With PBEsol on r²SCAN+rVV10 geometries, we obtain for a free-standing (001) film of 6 cation layers cut from polar orthorhombic (Pca21) ZrO2 (polar axis c, 1×2 cell, with 2 × (OH⁻ added on the positive face and H⁺ added on the negative face), doped with 1 Nb for Zr and 1 N for O per 53 Å² cell, dopants in the outermost cation layer at the polarization's positive face) (remark: the same calculation in r2SCAN+rVV10 missed its lab check; includes a lasting rearrangement of the host) a segregation energy relative to the film centre, negative if favourable of -1.101 eV per Nb.
With r²SCAN on r²SCAN+rVV10 geometries, we obtain for a vacuum-separated HfO2 (100) slab containing 6 cation planes and constructed from the non-centrosymmetric orthorhombic structure (space group Pca2_1) (polar axis c, 1×2 cell, bare, doped with 1 Nb for Hf and 1 N for O per 51 Å² cell, dopants in the outermost cation layer) (remark: the same calculation in r2SCAN+rVV10 missed its lab check; the doped film is only metastable; the doped film is only metastable with the dopants in the middle) a segregation energy relative to the film centre, negative if favourable of -0.870 eV per Nb.